DFT results

| Crystal | Space group | Case | Method | Remark | Result |
|---|---|---|---|---|---|
| monoclinic hafnium oxide | P2_1/c | phosphorus-for-oxygen substitution, O site with 3 Hf ligands, mean bond length 2.08 Å, net spin moment 0 μB when the charge is +3 and 1 μB when it is +2, metastable geometry at charge +3 | HISS | it has rearranged away from the named sites; one charge is never the lowest (negative U); the host also self-traps holes; such values missed their lab check | classical (Franck-Condon) emission energy for radiative hole capture at charge +2 1.30 eV; vertical photoionization energy for hole emission from charge state +3 5.26 eV |
| silicon-I | - | iron–hydrogen complex (Fe_i–H_i), spin state with total moment 2 μB for defect charge +1 and 3 μB for defect charge 0, metastable form of the defect at charge 0 | HISS | such values missed their lab check | vertical PL energy, conduction band electron captured by the defect at q = +1 0.07 eV; vertical excitation energy from the defect level to the CBM, initial charge state 0 1.04 eV; classical (Franck-Condon) emission energy for radiative hole capture at charge 0 0.38 eV; vertical photoionization energy for hole emission from charge state +1 1.35 eV |
| baddeleyite (zirconia) | - | ruthenium-for-zirconium substitution, spin state with total moment 1 μB for defect charge -3 and 0 μB for defect charge -4, metastable form of the defect at charge -3 | r2SCAN | one charge is never the lowest (negative U); a lower electronic state was found; the host also self-traps holes; such energies were too low in their lab check | classical (Franck-Condon) emission energy for radiative hole capture at charge -4 2.26 eV |
| α-quartz silica | - | carbon-for-oxygen substitution, spin state with total moment 1 μB for defect charge +1 and 2 μB for defect charge 0, metastable form of the defect at charge +1 | HSE06 | one charge is never the lowest (negative U); such energies were too low in their lab check | vertical PL energy, conduction band electron captured by the defect at q = +1 5.15 eV; vertical excitation energy from the defect level to the CBM, initial charge state 0 7.49 eV; classical (Franck-Condon) emission energy for radiative hole capture at charge 0 0.33 eV; vertical photoionization energy for hole emission from charge state +1 2.67 eV |
| 4H-silicon carbide | - | iridium interstitial defect, μ_tot(q = 0) = 1 μB, μ_tot(q = -1) = 0 μB | HSE06 | such energies were too low in their lab check | vertical PL energy, conduction band electron captured by the defect at q = 0 0.61 eV; vertical excitation energy from the defect level to the CBM, initial charge state -1 1.68 eV; classical (Franck-Condon) emission energy for radiative hole capture at charge -1 1.46 eV; vertical photoionization energy for hole emission from charge state 0 2.53 eV |
| monoclinic gallium oxide | - | lithium-for-gallium substitution, Ga site with 6 O ligands, mean bond length 2.00 Å, net spin moment 1 μB when the charge is -1 and 0 μB when it is -2, metastable geometry at charge -1 | HISS | the host also self-traps holes; such values missed their lab check | classical (Franck-Condon) emission energy for radiative hole capture at charge -2 0.69 eV; vertical photoionization energy for hole emission from charge state -1 3.35 eV |
| beta-Si3N4 | P63/m | Cd on Si's site, net spin 1 μB at charge +1 and 2 μB at charge 0 | HISS | the spin is unsure; a lower electronic state was found; such values missed their lab check | vertical PL energy, conduction band electron captured by the defect at q = +1 1.71 eV; vertical photoionization energy for hole emission from charge state +1 4.92 eV |